Simulation summary

According to r²SCAN, a Sn atom occupying an Al lattice site (site 1 of 5) in GaAl5Sb6 in No. 156 (on 1 of 15 sublattice sites) has a unit cell dimension a of 4.401 Å, a cell parameter along the c axis of 21.41 Å, an average of the 4 shortest interatomic distances from the doping site of 2.871 Å and a volume change per atom of 1.685 %.